First-principles data

Formula & Case & Method & Remark & Core-level Cu 2p3/2 binding energy (from the Fermi level, calibrated to one measured line) [eV] & Core-level Cu 2p3/2 binding-energy shift (relative to the substrate's own line) [eV] & Initial-state part of the Cu 2p3/2 shift (relative to the substrate's own line) [eV] & Final-state (screening) part of the Cu 2p3/2 shift (relative to the substrate's own line) [eV] \\
\hline
adsorbate-free Cu (111) facet & surface Cu atom (bonded to 9 Cu, and to N of the adsorbate; 0.1 Å above the adsorbate-free surface's top heavy atom; one of 2 alike) beside intact adsorbed ethylenediamine, at a coverage of 1.14/nm² & r²SCAN ΔSCF on r²SCAN+rVV10 geometries & its lab check passed, but had no case like this & 932.53 & -0.28 & -0.22 & -0.06 \\